Simulation summary

[r²SCAN] Ir (Fm-3m, cubic), F trapped at a vacancy, F adjacent to 9 Ir (remark: rough, from a coarse k-mesh): trace of the relaxation volume tensor = -0.6 Å^3